formula	system	theory	remark	result
amorphous InGaZnO4	O vacancy (charge +1; the missing O was bonded to 2 Ga and 1 Zn; nearest metals Ga at 1.8 Å, Ga at 1.8 Å, Zn at 2.4 Å, Ga at 3.9 Å and In at 3.9 Å)	LAK on r²SCAN geometries	not checked against measurements; a learned potential made the glass; this form is never the stable one in HSE06	standard deviation of the whole ESR pattern from In, Ga and H hyperfine splittings 40.2 mT; standard deviation of the whole ESR pattern from In, Ga and H hyperfine splittings (without the nucleus that adds most) 22.8 mT; participation ratio of the spin (as a share of a cell of about 170 atoms) 0.056
amorphous indium gallium zinc oxide with an atomic ratio of In:Ga:Zn = 1:4:1	O vacancy (charge +1; the missing O was bonded to 3 Ga; nearest metals Ga at 1.8 Å, Ga at 2.4 Å, Ga at 2.8 Å, Ga at 2.9 Å and Ga at 3.1 Å)	HSE06 on r²SCAN geometries	not checked against measurements; a learned potential made the glass; this form is never the stable one in HSE06	standard deviation of the whole ESR pattern from In, Ga and H hyperfine splittings 124.4 mT; standard deviation of the whole ESR pattern from In, Ga and H hyperfine splittings (without the nucleus that adds most) 7.8 mT; participation ratio of the spin (as a share of a cell of about 170 atoms) 0.020
amorphous In-Ga-Zn oxide (In:Ga:Zn = 1:1:2)	O vacancy (charge +1; the missing O was bonded to 2 In and 1 Ga; nearest metals In at 2.1 Å, Ga at 2.5 Å, In at 2.6 Å, Zn at 3.1 Å and In at 4.0 Å)	LAK on r²SCAN geometries	not checked against measurements; a learned potential made the glass; this form is never the stable one in HSE06	standard deviation of the whole ESR pattern from In, Ga and H hyperfine splittings 501.8 mT; standard deviation of the whole ESR pattern from In, Ga and H hyperfine splittings (without the nucleus that adds most) 13.1 mT; participation ratio of the spin (as a share of a cell of about 160 atoms) 0.038
amorphous gallium zinc oxide with an atomic Ga:Zn ratio of 2:1	O vacancy (charge +1; the missing O was bonded to 2 Ga and 1 Zn; nearest metals Ga at 1.4 Å, Ga at 1.8 Å, Zn at 2.6 Å, Ga at 3.5 Å and Zn at 3.6 Å)	r2SCAN	not checked against measurements; a learned potential made the glass; this form is never the stable one in HSE06	standard deviation of the whole ESR pattern from In, Ga and H hyperfine splittings 52.6 mT; standard deviation of the whole ESR pattern from In, Ga and H hyperfine splittings (without the nucleus that adds most) 36.0 mT; participation ratio of the spin (as a share of a cell of about 170 atoms) 0.049
amorphous gallium zinc oxide with an atomic Ga:Zn ratio of 1:2	O vacancy holding one H (charge 0; as H on metal; the missing O was bonded to 1 Ga and 3 Zn; nearest metals Zn at 1.7 Å, Zn at 1.9 Å, Zn at 2.3 Å, Ga at 2.7 Å and Zn at 3.3 Å)	r2SCAN	not checked against measurements; a learned potential made the glass; this form is never the stable one in HSE06	standard deviation of the whole ESR pattern from In, Ga and H hyperfine splittings 91.7 mT; standard deviation of the whole ESR pattern from In, Ga and H hyperfine splittings (without the nucleus that adds most) 0.9 mT; participation ratio of the spin (as a share of a cell of about 160 atoms) 0.047
amorphous gallium zinc oxide with an atomic Ga:Zn ratio of 1:1	O vacancy (charge +1; the missing O was bonded to 2 Ga and 1 Zn; nearest metals Ga at 1.9 Å, Zn at 2.2 Å, Ga at 2.9 Å, Ga at 3.0 Å and Ga at 3.6 Å)	r2SCAN	not checked against measurements; a learned potential made the glass; this form is never the stable one in HSE06	standard deviation of the whole ESR pattern from In, Ga and H hyperfine splittings 29.7 mT; standard deviation of the whole ESR pattern from In, Ga and H hyperfine splittings (without the nucleus that adds most) 1.5 mT; participation ratio of the spin (as a share of a cell of about 160 atoms) 0.045
amorphous In-Zn oxide (In:Zn = 1:3)	O vacancy (charge +1; the missing O was bonded to 2 In and 2 Zn; nearest metals Zn at 1.8 Å, In at 2.1 Å, Zn at 2.2 Å, In at 2.9 Å and Zn at 3.0 Å)	r2SCAN	not checked against measurements; a learned potential made the glass; it may ionize in a larger cell; this form is never the stable one in HSE06	standard deviation of the whole ESR pattern from In, Ga and H hyperfine splittings 117.0 mT; standard deviation of the whole ESR pattern from In, Ga and H hyperfine splittings (without the nucleus that adds most) 8.9 mT; participation ratio of the spin (as a share of a cell of about 150 atoms) 0.084
amorphous In-Ga-Zn oxide (In:Ga:Zn = 5:1:6)	O vacancy (charge +1; the missing O was bonded to 1 In and 2 Zn; nearest metals Zn at 1.9 Å, Zn at 1.9 Å, In at 2.3 Å, Zn at 2.8 Å and Zn at 3.1 Å)	HSE06 on r²SCAN geometries	not checked against measurements; a learned potential made the glass; it may ionize in a larger cell; this form is never the stable one in HSE06	standard deviation of the whole ESR pattern from In, Ga and H hyperfine splittings 29.7 mT; standard deviation of the whole ESR pattern from In, Ga and H hyperfine splittings (without the nucleus that adds most) 19.3 mT; participation ratio of the spin (as a share of a cell of about 160 atoms) 0.078
amorphous indium gallium zinc oxide with an atomic ratio of In:Ga:Zn = 4:2:3	O vacancy holding one H (charge 0; as H on metal; the missing O was bonded to 1 In, 1 Ga and 2 Zn; nearest metals In at 1.7 Å, In at 2.2 Å, In at 2.3 Å, Zn at 2.9 Å and Ga at 3.4 Å)	r2SCAN	not checked against measurements; a learned potential made the glass; this form is never the stable one in HSE06	standard deviation of the whole ESR pattern from In, Ga and H hyperfine splittings 238.7 mT; standard deviation of the whole ESR pattern from In, Ga and H hyperfine splittings (without the nucleus that adds most) 58.2 mT; participation ratio of the spin (as a share of a cell of about 170 atoms) 0.063
amorphous indium gallium zinc oxide with an atomic ratio of In:Ga:Zn = 1:2:1	O vacancy (charge +1; the missing O was bonded to 1 In, 1 Ga and 1 Zn; nearest metals Ga at 1.9 Å, In at 2.1 Å, Zn at 2.1 Å, Zn at 3.4 Å and Ga at 3.5 Å)	r2SCAN	not checked against measurements; a learned potential made the glass; this form is never the stable one in HSE06	standard deviation of the whole ESR pattern from In, Ga and H hyperfine splittings 131.0 mT; standard deviation of the whole ESR pattern from In, Ga and H hyperfine splittings (without the nucleus that adds most) 36.5 mT; participation ratio of the spin (as a share of a cell of about 170 atoms) 0.056
amorphous In-Zn oxide (In:Zn = 5:1)	O vacancy (charge +1; the missing O was bonded to 1 In and 2 Zn; nearest metals In at 1.7 Å, Zn at 2.1 Å, Zn at 2.7 Å, In at 3.6 Å and In at 3.6 Å)	HSE06 on r²SCAN geometries	not checked against measurements; a learned potential made the glass; this form is never the stable one in HSE06	standard deviation of the whole ESR pattern from In, Ga and H hyperfine splittings 373.7 mT; standard deviation of the whole ESR pattern from In, Ga and H hyperfine splittings (without the nucleus that adds most) 12.6 mT; participation ratio of the spin (as a share of a cell of about 170 atoms) 0.031
amorphous indium gallium oxide with an atomic In:Ga ratio of 1:5	O vacancy holding one H (charge 0; as H on metal; the missing O was bonded to 3 Ga; nearest metals Ga at 1.6 Å, Ga at 1.9 Å, Ga at 2.3 Å, Ga at 3.4 Å and Ga at 3.6 Å)	HSE06 on r²SCAN geometries	not checked against measurements; a learned potential made the glass; this form is never the stable one in HSE06	standard deviation of the whole ESR pattern from In, Ga and H hyperfine splittings 130.7 mT; standard deviation of the whole ESR pattern from In, Ga and H hyperfine splittings (without the nucleus that adds most) 7.7 mT; participation ratio of the spin (as a share of a cell of about 180 atoms) 0.021